Computed values

When the (11-20) surface of wurtzite GaSb [P63mc] (6.5 Å film) is calculated with PET-OMat-S (machine-learned potential), the surface energy per unit area is 0.41 J m-2. We ran GGA-PBEsol on the (11-20) surface of Co1 Fe1 [R-3m, #166] (8.7 Å slab) and found that its surface energy per unit area is 2.76 J m-2. We ran GGA-PBE on the (1 1 0) surface of ordered Sc0.8In0.2N [I4/mmm, #139] (6.8 Å slab) and found that its surface energy per unit area is 1.05 J m-2. When the (11-20) surface of WC-type NbN [P-6m2] (10.3 Å film) is calculated with PET-MAD-S 1.6 (machine-learned potential), the surface energy per unit area is 3.30 J m-2. When the (0 0 1) surface of NaCl-type YSb (12.2 Å slab) is calculated with r²SCAN+rVV10 (remark: doubtful: it includes the strain energy of another functional's geometry), the surface energy per unit area is 0.72 J m-2. We ran GGA-PBEsol on the (0 0 1) surface of Ge1 Mo1 [P213, #198] (7.4 Å slab) and found that its surface energy per unit area is 1.99 J m-2. When the (11-20) surface of CaGe2 [P-3m1] (14.2 Å film) is calculated with rev-vdW-DF2 (remark: doubtful: it includes the strain energy of another functional's geometry), the surface energy per unit area is 0.84 J m-2. We ran revPBE+D3(BJ) on the (11-20) surface of B4 MgO (8.3 Å slab) (remark: doubtful: it includes the strain energy of another functional's geometry) and found that its surface energy per unit area is 1.96 J m-2. Experiment gives MgO (Fm-3m) a surface energy of 1.2 J/m² (experimental). We ran GGA-PBE on the (1 1 0) surface of Al1 N3 Sc2 [I4/mmm, #139] (11.0 Å slab) and found that its surface energy per unit area is 0.97 J m-2. When the (0 0 1) surface of Ge2 O6 Ti1 [C2, #5] (17.3 Å slab) is calculated with r²SCAN+rVV10 (remark: doubtful: it includes the strain energy of another functional's geometry), the surface energy per unit area is 0.90 J m-2. When the (0 1 0) surface of marcasite-type RuAs2 (15.4 Å slab) is calculated with GGA-PBE (remark: doubtful: it includes the strain energy of another functional's geometry), the surface energy per unit area is 1.31 J m-2. We ran PBEsol+D3(BJ) on the (10-11) surface of BaGe3 [P63/mmc] (11.5 Å film) (remark: doubtful: it includes the strain energy of another functional's geometry) and found that its surface energy per unit area is 0.79 J m-2. We ran optB86b-vdW on the (11-20) surface of TaNbC2 [R-3m] (9.5 Å film) (remark: doubtful: it includes the strain energy of another functional's geometry) and found that its surface energy per unit area is 3.50 J m-2. When the (0 1 0) surface of monoclinic ZrO2 [P21/c, #14] (10.4 Å slab) is calculated with GGA-PBEsol, the surface energy per unit area is 2.46 J m-2. When ZrO2 (monoclinic, P21/c) is measured, the mean surface energy is 3.4 J/m² (surface enthalpy, anhydrous surface, averaged over facets, calorimetry on nanoparticles). We ran rev-vdW-DF2 on the (0 1 0) surface of ordered Ta0.5Nb0.5N [Pmc21, #26] (17.2 Å slab) (remark: doubtful: it includes the strain energy of another functional's geometry) and found that its surface energy per unit area is 1.27 J m-2. When the (0 0 1) surface of P1 Y1 [Fm-3m, #225] (14.0 Å slab) is calculated with r2SCAN meta-GGA, the surface energy per unit area is 0.81 J m-2. We ran SevenNet-0 (machine-learned potential) on the (100) surface of TiNbO4 [Cmmm] (6.6 Å film) and found that its surface energy per unit area is 0.69 J m-2. When the (11-20) surface of Mo1 P1 [P-6m2, #187] (4.8 Å slab) is calculated with revPBE (remark: doubtful: it includes the strain energy of another functional's geometry), the surface energy per unit area is 2.17 J m-2. We ran vdW-DF-C09 on the (0001) surface of hcp Ag (4.7 Å slab) and found that its surface energy per unit area is 1.28 J m-2. In experiments on Ag (Fm-3m), the mean surface energy is 1.14 J/m² (crystal-vapour). We ran PBE+D3(BJ) on the (0 1 0) surface of ordered AlP0.75As0.25 [Cm, #8] (5.9 Å slab) (remark: doubtful: it includes the strain energy of another functional's geometry) and found that its surface energy per unit area is 1.15 J m-2. When the (0 1 0) surface of Al3 As2 P1 [Imm2, #44] (12.0 Å slab) is calculated with GGA-PBE, the surface energy per unit area is 0.71 J m-2. We ran MS2 on the (0 0 1) surface of Cu1 In1 Na2 P2 [P-4m2, #115] (21.3 Å slab) (remark: doubtful: it includes the strain energy of another functional's geometry) and found that its surface energy per unit area is 0.28 J m-2. When the (11-20) surface of Pb1 Sb2 Sn1 [R3m, #160] (4.1 Å slab) is calculated with DFT-LDA, the surface energy per unit area is 0.39 J m-2. When the (1 1 0) surface of N2 Ta1 Ti2 W1 [P4mm, #99] (8.6 Å slab) is calculated with GGA-PBEsol, the surface energy per unit area is 1.60 J m-2.